Compound  Symmetry  Functional  Remark  top zone-centre optical mode [cm-1]
hexagonal rhodium aluminide (RhAl)  P6₃/mmc  PBEsol  without LO-TO splitting  371